According to HSE, Ta$_{2}$WN$_{3}$ (P$\bar{6}$2c, No. 190) (at the lattice parameters of Ta$_{2}$NbN$_{3}$) has a lowest optical phonon at the zone centre (negative if imaginary) of 109.8 cm⁻¹. According to PET-OMat-S (machine-learned potential), BeAg2GeSe4 (I-42m) has an elastic constant C44 of 30.65 GPa, a highest zone-centre vibration of the computed cell of 463.9 cm⁻¹, a Poisson's ratio (Hill average) of 0.308, a longitudinal speed of sound in a polycrystal of 3.954 km/s, a transverse speed of sound in a polycrystal of 2.081 km/s and an elastic Debye temperature of 241.1 K. At the SevenNet-0 (machine-learned potential) level, CrB-type niobium monoboride ((001)-plane biaxial strain: -0.8%) (remark: without LO-TO splitting) shows a top optical phonon of 590 cm⁻¹. According to vdW-DF3-opt2, CuGePTe (R3m, No. 160) has an energy of formation of 0.02 eV per atom. At the SevenNet-0+D3(BJ) (machine-learned potential) level, In$_{3}$Ga$_{3}$SSe$_{5}$ (Cm, No. 8) ((001)-plane biaxial strain: +1%) shows a volume of 27.2 Å³ per atom. According to r²SCAN, cinnabar-type mercury telluride (biaxially strained by +2% in the (11$\bar{2}$0) plane, cell otherwise fixed) has a lowest optical phonon at the zone centre (negative if imaginary) of 20.51 cm⁻¹. Measurements on unstrained BeSe (F-43m) find a band gap of 4.2 eV. According to LDA, zinc-blende BeSe (F-43m) (+0.8% biaxial strain in the (110) plane) has a calculated band gap of 2.36 eV. At the rev-vdW-DF2 level, Bi2InTe2Se2Cl (Cm) (remark: doubtful: it includes the strain energy of another functional's geometry) shows an energy of mixing from Bi2InSe4Cl and Bi2InTe4Cl in the C2/m structure of 17.03 meV/atom.